First-principles data

revPBE+D3 run on tantalum trichloride (C2/m) finished: spin moment of tantalum = 0.00 μB